{"compound": "PbSnSe2(100) surface", "space_group": "P4/nmm", "system": "4.3 Å thin film", "method": "HSE", "theoretical band gap [eV]": 1.87}
{"compound": "Ni2Al5(11-20) surface", "space_group": "R-3m", "system": "7.0 Å thin film", "method": "revPBE", "theoretical band gap [eV]": 0.00}
{"compound": "ordered CuCl0.5I0.5", "space_group": "Pmc21", "method": "GGA-PBE", "theoretical band gap [eV]": 0.81}
{"compound": "TaVS5", "space_group": "Pmm2", "system": "sheet, 2 layers", "method": "PBE+D3(BJ)", "theoretical band gap [eV]": 0.00}
{"compound": "Nowotny–Juza LiMgAs(110) surface", "system": "4.4 Å thin film", "method": "GGA-PBE", "theoretical band gap [eV]": 1.61}
{"compound": "TaV", "space_group": "Cmmm", "method": "GGA-PBEsol", "theoretical band gap [eV]": 0.00}
{"compound": "Ta2O5", "space_group": "C2/m", "method": "rSCAN", "theoretical band gap [eV]": 3.61, "experimental value": "Ta2O5 (phase not stated): band gap 3.9 eV"}
{"compound": "HfSnS4(110) surface", "space_group": "Imma", "system": "7.8 Å thin film", "method": "PBE0@PBE", "theoretical band gap [eV]": 2.52}